formula, symmetry, case, functional, remark, isotropic ²⁹Si hyperfine coupling a [MHz], axial ²⁹Si hyperfine coupling b (A∥ = a + 2b) [MHz]
diamond cubic elemental silicon, -, "C_Si-H_i complex, charge 0, spin 1/2, about C3v symmetry, nucleus: Si with 1 H at 2.14 Å and 3 Si at 2.31 Å, with the most spin", DD-PBE0 on HSE06 geometries, the isotropic part lacks core polarization, -92.4, -57.5
low quartz (silicon(IV) oxide), -, "F_O-P_Si complex, charge -1, spin 1/2, about C1 symmetry, nucleus: Si with 4 O at 1.59 to 1.63 Å, 4.38 Å from the atom with the most spin", DD-PBE0 on HSE06 geometries, this charge is never the stable one; the isotropic part lacks core polarization, -32.5, -1.54
4H-carborundum, No. 186, "point defect B_Si, 4H polytype, charge 0, spin 1/2, on the hexagonal site of Si, about Cs symmetry, nucleus: Si with 4 C at 1.86 to 1.89 Å, 1.86 Å from the atom with the most spin", PBEsol on HSE06 geometries, the isotropic part lacks core polarization, 16.8, 0.10
beta-trisilicon tetranitride, -, "V_N-H_i complex, charge -3, spin 1/2, on the N site with 3 Si at a mean 1.74 Å, about Cs symmetry, nucleus: Si with 4 N at 1.71 to 1.75 Å, 5.01 Å from the atom with the most spin, mean of 2 alike", HSE06, the isotropic part lacks core polarization, -61.0, -2.56